DFT results

With MS-PBEl, we obtain for Zn-site Cd (Cd_Zn) in W₂Ir₃Zn [P4/mmm] (1 out of 4) a DOS within ~0.4 eV of E_F of 0.487 states/eV per atom.
Calculations on a neutral O interstitial in LaFe2 [Fd-3m] (24-atom cell) with HSEsol yield a DOS within ~0.4 eV of E_F of 0.540 states/eV per atom, a spin polarization around the Fermi energy of -24.46 % and a largest atomic spin magnetic moment of 2.862 Bohr magnetons.
With HSE06, we obtain for Zr3CuN [Cmcm] a DOS within ~0.4 eV of E_F of 0.483 states/eV per atom.
With PBEsol, we obtain for a neutral Ni antisite on the Al site (Ni_Al) (next to 6 Al, 4 Cu and 4 Ni) in CoNi₂CuAl₄ [P4mm] (32-atom supercell) a DOS within ~0.4 eV of E_F of 0.451 states/eV per atom, a spin polarization around the Fermi energy of 4.50 % and a largest atomic spin magnetic moment of 0.401 Bohr magnetons.
With vdW-DF, we obtain for Zr substituting for Nb in cubic perovskite BaNbO3 [Pm-3m] (1 in 8) a DOS within ~0.4 eV of E_F of 0.274 states/eV per atom.
Calculations on Si₃C [P3̄m1] with HSE06 yield a DOS within ~0.4 eV of E_F of 0.117 states/eV per atom.
With HSE06, we obtain for BaAuGa [P2₁3] a DOS within ~0.4 eV of E_F of 0.305 states/eV per atom.
Calculations on a neutral H interstitial (Hᵢ) in VWIr₂ [P4/mmm] (32-atom supercell) with r2SCAN+SOC yield a DOS within ~0.4 eV of E_F of 0.693 states/eV per atom.
With HSE06, we obtain for a neutral Mg antisite on the Rh site (Mg_Rh) in Mg₄RhPd₂Au [R3̄m] (32-atom supercell) a DOS within ~0.4 eV of E_F of 0.321 states/eV per atom.
Calculations on Au-site Pd (Pd_Au) in La₃Au₂Ag₃ [P31m] (1 out of 6) with r²SCAN yield a DOS within ~0.4 eV of E_F of 0.718 states/eV per atom.
Calculations on Sb substituting for Si (4-fold site) in Mo2CoNiSi2 [R3m] (1 in 8) with HSE06 (remark: doubtful: the k-mesh, or the interpolation on it, may be too coarse) yield a DOS within ~0.4 eV of E_F of 0.642 states/eV per atom.
Measurements on Ge (Fd-3m) find a shear modulus of 54.5 GPa (isotropic aggregate from single-crystal elastic constants), a Young's modulus of 130.3 GPa (cubic, 298 K), a C11 of 128.53 GPa (single crystal, 293 K, high purity), a C12 of 48.3 GPa (diamond, 300 K) and a C44 of 66.66 GPa (single crystal, 298 K). With PBEsol, we obtain for Ge a DOS within ~0.4 eV of E_F of 0.047 states/eV per atom, a G_VRH of 47.26 GPa, a Hill-averaged Young's modulus of 115.2 GPa, a C11 of 115.0 GPa, a C12 of 44.97 GPa and a C44 of 57.80 GPa.
With HSE06, we obtain for S-site I (I_S) (site 2 of 2) in Y₄CSeS₂ [P2/m] (1 out of 8) a DOS within ~0.4 eV of E_F of 0.246 states/eV per atom.
Calculations on Pt₆S₇O [R32] with PBEsol yield a DOS within ~0.4 eV of E_F of 0.935 states/eV per atom.
With r2SCAN+rVV10, we obtain for a neutral native Mo interstitial (Moᵢ) in TaMoS₂Te₂ [Pm] (24-atom supercell) (remark: doubtful: the cells may differ in a second way, such as a distortion that only some of them made, so their differences needn't come from the stated change) a DOS within ~0.4 eV of E_F of 0.375 states/eV per atom.
Calculations on Mg-site Ca (Ca_Mg) (10-fold site) in BaMg₈Al₄ [I4/mmm] (1 out of 32) with r²SCAN yield a DOS within ~0.4 eV of E_F of 0.383 states/eV per atom.
Calculations on Ta-site Ga (Ga_Ta) in TaSi₄C₅ [P3m1] (1 out of 4) with r²SCAN yield a DOS within ~0.4 eV of E_F of 0.075 states/eV per atom.
Calculations on Pb substituting for Nb (site 1 of 3) in TaNb6C2N5 [P-6m2] (16.7% Pb) with r²SCAN yield a DOS within ~0.4 eV of E_F of 0.377 states/eV per atom.
With MS1, we obtain for a neutral Al vacancy (site 3 of 6) in PtNiCu2Al6 [P3m1] (30-atom cell) a DOS within ~0.4 eV of E_F of 0.230 states/eV per atom.
With PBEsol, we obtain for Ag-site Mg (Mg_Ag) in Ca₂AgAl₇ [P4mm] (1 out of 4) a DOS within ~0.4 eV of E_F of 0.267 states/eV per atom.
With MS0, we obtain for Hf₂Ge [I4/mcm] a DOS within ~0.4 eV of E_F of 0.409 states/eV per atom.
With r²SCAN, we obtain for Cr3Ir [Pm-3n] a DOS within ~0.4 eV of E_F of 1.324 states/eV per atom.
With PBEsol, we obtain for HfTa₄Nb₂C₇ [C2/m] a DOS within ~0.4 eV of E_F of 0.310 states/eV per atom.
Calculations on Pd₃AgO₆ [Cmmm] with OFR2 yield a DOS within ~0.4 eV of E_F of 0.344 states/eV per atom.
With LDA, we obtain for As-site Ge (Ge_As) in Cu₃AsSSe₃ [Cm] (1 out of 4) a DOS within ~0.4 eV of E_F of 0.389 states/eV per atom.
Calculations on Nb₂VMoCr₈ [P4̄m2] with TPSS yield a DOS within ~0.4 eV of E_F of 1.230 states/eV per atom.
With HISS, we obtain for N-site Cl (Cl_N) (next to 6 Hf) in Hf₄ZrTiN₆ [P1̄] (1 out of 12) a DOS within ~0.4 eV of E_F of 0.267 states/eV per atom.
Calculations on a neutral O interstitial (Oᵢ) in Zr₄C₂SbAs [P6̄m2] (32-atom supercell) with PBEsol yield a DOS within ~0.4 eV of E_F of 0.407 states/eV per atom.
With HSEsol, we obtain for Mg₄La₂PtLi [Pm] a DOS within ~0.4 eV of E_F of 0.510 states/eV per atom.
With PBEsol, we obtain for a neutral Se antisite on the S site (Se_S) in Cd₃S₂Se [Immm] (30-atom supercell) a DOS within ~0.4 eV of E_F of 0.229 states/eV per atom.
With HSE06, we obtain for S-site P (P_S) in NiRh₂S₄ [I4₁/amd] (1 out of 16) a DOS within ~0.4 eV of E_F of 0.401 states/eV per atom.
With AM05, we obtain for a neutral vacancy on the Co sublattice (V_Co) in TaRuCo [P6₃/mmc] (36-atom supercell) a DOS within ~0.4 eV of E_F of 0.739 states/eV per atom.